[LDA] CoGaIrSc(1 1 0) surface in F-43m, cubic, 10.7 Å slab (remark: doubtful: it includes the strain energy of another functional's geometry): surface energy = 2.24 J/m2
[HSE12s] MgLa2 in Cmcm, (001) surface, 11.4 Å film (remark: doubtful: it includes the strain energy of another functional's geometry): surface energy = 0.77 J/m2